Compound & Case & Theory & Remark & Result \\
\hline
hydroxylated monoclinic ZrO$_2$($\bar{1}$11) surface (4.5 bridging OH/nm²) & C atom (bonded to 2 H, O and C) of intact adsorbed SiMe3(OEt), surface coverage 0.75 nm⁻² & PBEsol ΔSCF on r²SCAN+rVV10 geometries & not checked against measurements; a bond of the surface opens & core-level C 1s binding-energy shift (relative to C bonded to 2 H, O and C in gaseous SiMe3(OEt)) -0.29 eV \\
NH$_2$/NH-terminated β-Si$_3$N$_4$(0001) with 6.0 NH$_2$ nm⁻² and 6.0 NH nm⁻² & C atom (bonded to H, O and 2 C; one of 4 alike) of intact adsorbed Ti(OiPr)4, surface coverage 0.67 nm⁻² & HSE06 ΔSCF on r²SCAN+rVV10 geometries & not checked against measurements & core-level C 1s binding-energy shift (relative to C bonded to H, O and 2 C in gaseous Ti(OiPr)4) -1.37 eV \\
(101)-oriented α-cristobalite SiO$_2$ with a single-silanol surface concentration of 4.9 × 10¹⁴ cm⁻² & C atom (in C3H9O5Si; bonded to 3 H and O; one of 3 alike) of the adsorbed product of the step O-SiMe(OMe)2* + O3 → O-Si(OMe)2(OOOMe)* (earlier: SiMe(OMe)3 binds at O-H and loses OMe as MeOH), surface coverage 0.61 nm⁻² & HSE06 ΔSCF on r²SCAN+rVV10 geometries & not checked against measurements; the product may have lower forms & core-level C 1s binding-energy shift (relative to C bonded to 3 H and O in gaseous SiMe(OMe)3) 0.26 eV \\
surface-hydroxylated (0001) α-Al$_2$O$_3$ (areal density of bridging OH = 15.3 nm⁻²) & C atom (in a molecule with no bond to the surface; bonded to 3 H and Si; one of 2 alike) of intact adsorbed SiMe2(NMe2)2, surface coverage 0.73 nm⁻² & HSE06 ΔSCF on r²SCAN+rVV10 geometries & not checked against measurements & C 1s core-electron binding energy shift (ΔCEBE) from C with 3 H and one Si as bonded neighbors in an isolated Me2Si(NMe2)2 molecule -0.64 eV \\